First-principles data

1. orthorhombic Ge13 Y5 in Cmme, wavelength: 633, thickness: 10: DFT (r2SCAN) b* value 3, C* value in CIELAB colour space 3, solar absorptance αs (flat surface) 37 %, luminous transmittance in daylight (10 nm film) 23 %, bandwidth of hyperbolic dispersion 0.00 eV, variation of reflectance R with polarisation at 633 nm 22 points
2. rhombohedral Al4 Li1 Pd2 in R-3m, wavelength: 800, thickness: 10: DFT-PBEsol b* value -6, C* value in CIELAB colour space 30, solar absorptance αs (flat surface) 28 %, luminous transmittance in daylight (10 nm film) 58 %, bandwidth of hyperbolic dispersion 0.00 eV, variation of reflectance R with polarisation at 800 nm 2 points
3. rhombohedral Hf1 N2 Zr1 in R-3m, wavelength: 633, thickness: 10: DFT (r2SCAN) b* value 6, C* value in CIELAB colour space 7, solar absorptance αs (flat surface) 38 %, luminous transmittance in daylight (10 nm film) 26 %, bandwidth of hyperbolic dispersion 0.00 eV, variation of reflectance R with polarisation at 633 nm 30 points
4. tetragonal Co1 Ni1 V2 in P4/mmm, wavelength: 1000, thickness: 10: DFT-PBEsol b* value 1, C* value in CIELAB colour space 1, solar absorptance αs (flat surface) 33 %, luminous transmittance in daylight (10 nm film) 13 %, bandwidth of hyperbolic dispersion 0.00 eV, variation of reflectance R with polarisation at 1000 nm 6 points